## CaPu(PO₄)₂ (space group C2/m, No. 12)
r2SCAN+U results
electrons per atom (filled shells, O 2p): 5.0
band centre from the valence band top (filled shells, O 2p): -2.87 eV

## Sc₄Ag₃Au (space group P4/mmm, No. 123)
r2SCAN meta-GGA results
electrons per atom (filled shells, Sc 3d): 1.9
band centre from the Fermi level (filled shells, Sc 3d): -1.93 eV
electrons per atom (filled shells, Ag 4d): 9.7
band centre from the Fermi level (filled shells, Ag 4d): -5.34 eV
electrons per atom (filled shells, Au 5d): 9.6
band centre from the Fermi level (filled shells, Au 5d): -5.26 eV

## Pu₂HCl₃ (space group C2/m, No. 12)
r2SCAN+U results
electrons per atom (filled shells, Cl 3p): 5.3
band centre from the Fermi level (filled shells, Cl 3p): -5.73 eV

## La5RuTe2 (space group Pbam)
r2SCAN+rVV10 results
electrons per atom (filled shells, Te 5s): 1.6
band centre from the Fermi level (filled shells, Te 5s): -12.30 eV
electrons per atom (filled shells, Te 5p): 4.3
band centre from the Fermi level (filled shells, Te 5p): -4.14 eV

## C₁₂H₂₆Cl₄N₂O₂Pt (space group P1̄, No. 2)
r2SCAN+rVV10 results
electrons per atom (filled shells, C 2p): 3.0
band centre from the valence band top (filled shells, C 2p): -4.39 eV
electrons per atom (filled shells, O 2p): 4.4
band centre from the valence band top (filled shells, O 2p): -4.67 eV
electrons per atom (filled shells, Cl 3p): 5.4
band centre from the valence band top (filled shells, Cl 3p): -1.40 eV

## Zr₂Co (space group Pnma, No. 62)
r2SCAN meta-GGA results
electrons per atom (filled shells, Zr 4d): 3.1
band centre from the Fermi level (filled shells, Zr 4d): -1.98 eV
electrons per atom (filled shells, Co 3d): 7.9
band centre from the Fermi level (filled shells, Co 3d): -1.91 eV

## Tl₂Ga₂Sb₂O₇ (space group P3̄m1, No. 164)
r2SCAN meta-GGA results
electrons per atom (filled shells, Ga 4p): 0.8
band centre from the valence band top (filled shells, Ga 4p): -3.44 eV
electrons per atom (filled shells, Sb 5s): 1.4
band centre from the valence band top (filled shells, Sb 5s): -5.97 eV
electrons per atom (filled shells, Sb 5p): 1.6
band centre from the valence band top (filled shells, Sb 5p): -2.87 eV

## Ti₅Sn₃As (space group P6₃/mcm, No. 193)
r2SCAN meta-GGA results
electrons per atom (filled shells, Ti 3d): 3.0
band centre from the Fermi level (filled shells, Ti 3d): -1.60 eV
electrons per atom (filled shells, Sn 5s): 1.4
band centre from the Fermi level (filled shells, Sn 5s): -7.97 eV
electrons per atom (filled shells, Sn 5p): 3.1
band centre from the Fermi level (filled shells, Sn 5p): -2.94 eV

## Sr₃LaCr₂Mo₂O₁₂ (space group Pm, No. 6)
r2SCAN+U results
electrons per atom (filled shells, Mo 4d): 3.7
band centre from the valence band top (filled shells, Mo 4d): -4.80 eV
electrons per atom (filled shells, O 2p): 5.0
band centre from the valence band top (filled shells, O 2p): -4.12 eV

## SrSn3Cl8 (space group Pm-3m)
r2SCAN+rVV10 results
electrons per atom (filled shells, Sn 5s): 2.0
band centre from the valence band top (filled shells, Sn 5s): -4.44 eV
electrons per atom (filled shells, Sn 5p): 1.2
electrons per atom (filled shells, Cl 3p): 5.5
band centre from the valence band top (filled shells, Cl 3p): -2.31 eV

## LaMn2GeN (space group Cmcm)
r2SCAN meta-GGA results
electrons per atom (filled shells, Ge 4s): 1.4
band centre from the valence band top (filled shells, Ge 4s): -9.23 eV
electrons per atom (filled shells, Ge 4p): 3.5
band centre from the valence band top (filled shells, Ge 4p): -2.94 eV
electrons per atom (filled shells, N 2p): 4.2
band centre from the valence band top (filled shells, N 2p): -3.88 eV

## Mg₂HfAl₅ (space group I4/mmm, No. 139)
r2SCAN meta-GGA results
electrons per atom (filled shells, Hf 5d): 3.5
band centre from the Fermi level (filled shells, Hf 5d): -2.58 eV
electrons per atom (filled shells, Al 3p): 2.4
band centre from the Fermi level (filled shells, Al 3p): -3.58 eV